Calculated properties

formula, system, theory, remark, transition level above valence band of Si0.75Ge0.25 (+1/0) [eV], transition level below conduction band of Si0.75Ge0.25 (+1/0) [eV], transition level above valence band of amorphous SiO2 (+1/0) [eV], transition level below conduction band of amorphous SiO2 (+1/0) [eV]
interstitial H near the interface of SiO₂ on Si₀.₇₅Ge₀.₂₅(001) strained to Si, "1.9 Å into the amorphous SiO2 from interface 2, bonded to 1 O at charge +1, bonded to 1 Si at charge -1", HSE06, "one site in one model; a metastable level; a lower state of another sort isn't counted; the H stays a proton, with its electrons on the stack's own atoms; this method missed its lab check", 0.74, 0.17, 5.02, 2.45